Calculated properties

compound  symmetry  system  theory  result
AuAgSn3  C2  +4.5% uniaxial strain along [100]  revPBE  density of states within about 0.2 eV of the Fermi energy 0.401 states/eV per atom
hcp Ir  P63/mmc  -  r²SCAN  density of states within about 0.2 eV of the Fermi energy 1.153 states/eV per atom; structural energy difference ΔE relative to the fcc phase 89.40 meV per atom